We ran DD-r2SCAN on Te on O's site in monoclinic HfO2 (space group P21/c) (on the O site with 3 Hf neighbours at a mean 2.08 Å, net spin 0 μB at charge 0 and 1 μB at charge -1) (remark: from an extrapolated curve; such values missed their lab check) and found that its Franck–Condon energy EFC in final charge state -1, from the ground-state geometry of initial charge state 0 is 0.77 eV and its Huang–Rhys S of the final charge state -1 after a vertical transition at the geometry of charge state 0 is 22.
We ran DFT-r2SCAN on Mg on Si's site in 4H-SiC (space group P63mc) (on the quasi-cubic site of Si, net spin 3 μB at charge +1 and 2 μB at charge 0) (remark: such values missed their lab check) and found that its Franck–Condon energy EFC in final charge state +1, from the ground-state geometry of initial charge state 0 is 0.21 eV, its Huang–Rhys S of the final charge state +1 after a vertical transition at the geometry of charge state 0 is 2.9, its effective phonon energy at charge +1, +1/0 configuration coordinate is 56 meV, its Franck–Condon energy EFC in final charge state 0, from the ground-state geometry of initial charge state +1 is 0.21 eV, its Huang–Rhys S of the final charge state 0 after a vertical transition at the geometry of charge state +1 is 2.7 and its effective phonon energy at charge 0, +1/0 configuration coordinate is 62 meV.
When N on Si's site next to a vacancy of Si in diamond cubic Si (space group Fd-3m) (net spin 0 μB at charge +1 and 1 μB at charge 0) is calculated with DD-r2SCAN (remark: such values missed their lab check), the Franck–Condon energy EFC in final charge state +1, from the ground-state geometry of initial charge state 0 is 0.15 eV, the Huang–Rhys S of the final charge state +1 after a vertical transition at the geometry of charge state 0 is 12, the effective phonon energy at charge +1, +1/0 configuration coordinate is 12 meV, the Franck–Condon energy EFC in final charge state 0, from the ground-state geometry of initial charge state +1 is 0.23 eV, the Huang–Rhys S of the final charge state 0 after a vertical transition at the geometry of charge state +1 is 16 and the effective phonon energy at charge 0, +1/0 configuration coordinate is 14 meV.
When the vacancy-germanium pair (V_N–Ge_Si) in beta-Si₃N₄ (on N bonded to 3 Si at 1.73 Å on average, magnetization 0 μB per cell at charge +3 and 1 μB per cell at charge +2) is calculated with DFT-r2SCAN (remark: one charge is never the lowest (negative U); one charge would lose its carrier to a band; such values missed their lab check), the Franck–Condon energy EFC in final charge state +2, from the ground-state geometry of initial charge state +3 is 2.25 eV.
We ran DFT-r2SCAN on an antimony-for-silicon substitution (Sb_Si) in α-quartz SiO₂ (spin state with total moment 0 μB for defect charge +1 and 1 μB for defect charge 0) (remark: such values missed their lab check) and found that its Franck–Condon energy EFC in final charge state +1, from the ground-state geometry of initial charge state 0 is 1.88 eV and its Franck–Condon energy EFC in final charge state 0, from the ground-state geometry of initial charge state +1 is 1.65 eV.
When a niobium-for-gallium substitution (Nb_Ga) in hexagonal GaN (spin state with total moment 0 μB for defect charge +2 and 1 μB for defect charge +1) is calculated with DFT-HSE06 (remark: such values missed their lab check), the Franck–Condon energy EFC in final charge state +2, from the ground-state geometry of initial charge state +1 is 0.67 eV, the Huang–Rhys S of the final charge state +2 after a vertical transition at the geometry of charge state +1 is 12, the effective phonon energy at charge +2, +2/+1 configuration coordinate is 49 meV, the Franck–Condon energy EFC in final charge state +1, from the ground-state geometry of initial charge state +2 is 0.64 eV, the Huang–Rhys S of the final charge state +1 after a vertical transition at the geometry of charge state +2 is 12 and the effective phonon energy at charge +1, +2/+1 configuration coordinate is 46 meV.
We ran DD-r2SCAN on Tc on Ga's site in InGaZnO4 (space group P2/m) (with its cations ordered, net spin 3 μB at charge +1 and 4 μB at charge 0) (remark: such values missed their lab check) and found that its Franck–Condon energy EFC in final charge state +1, from the ground-state geometry of initial charge state 0 is 1.44 eV, its Huang–Rhys S of the final charge state +1 after a vertical transition at the geometry of charge state 0 is 35, its effective phonon energy at charge +1, +1/0 configuration coordinate is 38 meV, its Franck–Condon energy EFC in final charge state 0, from the ground-state geometry of initial charge state +1 is 1.41 eV, its Huang–Rhys S of the final charge state 0 after a vertical transition at the geometry of charge state +1 is 40 and its effective phonon energy at charge 0, +1/0 configuration coordinate is 32 meV.